Calculated properties

At the r2SCAN + Boltzmann transport with a constant relaxation time level, HfNiAl (space group P-62m) (r2SCAN-relaxed structure) (remark: this method missed its lab check on Hall coefficients for a constant mean free path; so anisotropic that a polycrystal's value can lie far from the mean) shows an initial slope dρ_H/dB of the ordinary Hall resistivity for B ∥ a at 295 K (negative if electron-like) of 0.534 ×10⁻¹⁰ m³/C, a low-field ordinary Hall coeff. (295 K, B ∥ c, n-type negative) of 69.7 ×10⁻¹⁰ m³/C and an ordinary R_H at 295 K (low-field limit, directional average, negative if electron-like) of 23.6 ×10⁻¹⁰ m³/C. According to HSE06 + Boltzmann transport with a constant relaxation time, CrB-type NiB (relaxed using the r2SCAN functional, a the shortest axis and b the longest) (remark: the same calculation in r2SCAN missed its lab check on Hall coefficients for a constant mean free path) has an initial slope dρ_H/dB of the ordinary Hall resistivity for B ∥ a at 295 K (negative if electron-like) of 0.407 ×10⁻¹⁰ m³/C, an ordinary low-field Hall coefficient R_H for B ∥ b at 295 K (negative for electrons) of 2.76 ×10⁻¹⁰ m³/C, a low-field ordinary Hall coeff. (295 K, B ∥ c, n-type negative) of 1.12 ×10⁻¹⁰ m³/C and an ordinary R_H at 295 K (low-field limit, directional average, negative if electron-like) of 1.43 ×10⁻¹⁰ m³/C. According to PBEsol + Boltzmann transport with a constant mean free path, CaNi2Ge2 (space group I4/mmm) (r2SCAN structure) (remark: the same calculation in r2SCAN missed its lab check) has an initial slope dρ_H/dB of the ordinary Hall resistivity for B ∥ a at 295 K (negative if electron-like) of 0.217 ×10⁻¹⁰ m³/C, a low-field ordinary Hall coeff. (295 K, B ∥ c, n-type negative) of 0.922 ×10⁻¹⁰ m³/C and an ordinary R_H at 295 K (low-field limit, directional average, negative if electron-like) of 0.452 ×10⁻¹⁰ m³/C. According to LAK + Boltzmann transport with a constant relaxation time, A15 Mo3Sn (space group Pm-3n) (r2SCAN structure) (remark: the same calculation in r2SCAN missed its lab check on Hall coefficients for a constant mean free path; the mean Hall coefficient's sign depends on the scattering that is assumed) has a weak-field ordinary Hall coefficient at 295 K of 0.833 ×10⁻¹⁰ m³/C.